Simulation summary

When an In atom (with a share of the trapped electrons; neighbours O at 2.17, 2.18, 2.22 and 2.25 Å; nearest metal In at 2.94 Å; 3.19 Å from the defect) at interstitial H (charge -1; as a hydroxyl; nearest metals Zn at 2.2 Å, Ga at 2.2 Å, Ga at 2.6 Å, Zn at 2.8 Å and In at 3.1 Å) in amorphous InGaZnO4 is calculated with r²SCAN (remark: a learned potential made the glass; metals trap two of the electrons, and in HSE06 such forms are almost never as stable as charge +1; includes a lasting rearrangement of the glass), the additional s electron count in the atom's sphere compared with its defect-free value is 0.08.